At the GGA-PBE level, a neutral S vacancy defect in tin disulfide in Fd3̄m (S-rich limit, 24-atom supercell) shows an E_form of 1.3 eV.
According to PET-OMat-S+D3(BJ) (machine-learned potential), a neutral Al vacancy defect (next to 1 Al and 3 Te) in Al₂TeSe in R3m (52-atom supercell, referenced to the pure elements) has an E_form of 1.5 eV.
According to PET-MAD-S 1.6 (machine-learned potential), neutral antisite In on the Sc sublattice in AuCu3-type ScIn₃ in Pm3̄m (Sc-rich limit, 32-atom supercell) has an E_form of 2.8 eV.
According to DFT-LDA, a neutral Se vacancy defect (site 3 of 4) in MgZn₄SSe₄ in R3m (30-atom supercell, referenced to the pure elements) (remark: doubtful: it includes the strain energy of another functional's geometry) has an E_form of 4.0 eV.
At the r²SCAN level, a neutral Pd-on-Na antisite in Na2PdC2 in P-3m1 (under -2% of biaxial strain in the (0001) plane (on the ordered crystal's own axes), 30-atom cell, from the pure elements) (remark: doubtful: it includes the strain energy of another functional's geometry) shows an E_form of 2.4 eV.
At the r²SCAN level, neutral N at an interstitial site in YbC₆ in P6₃/mmc (C-rich limit, 56-atom supercell) (remark: doubtful) shows an E_form of 0.1 eV.
According to GGA-PBEsol, a neutral N vacancy in Zr3CN2 in I4/mmm (30-atom cell, from the pure elements) has an E_form of 3.5 eV.
At the MACE-MPA-0 (machine-learned potential) level, a neutral Li interstitial in BN in Fmm2 (24-atom cell, N-rich) (remark: doubtful: it includes the strain energy of another functional's geometry) shows an E_form of 0.6 eV.